DFT results

formula  case  functional  remark  d(Mo–H) of the new bond in the product [Å]
O-MoOF₃*-bearing amorphous SiO₂ surface with 4.1 OH per nm², made by O-H* + MoOF₄ → O-MoOF₃* + HF  reaction MoOF3* + H2 → MoHOF2* + HF, 1.45 nm² of surface per supercell  r2SCAN+rVV10  one patch of a glass that a learned potential made; the slab has a lower form  1.70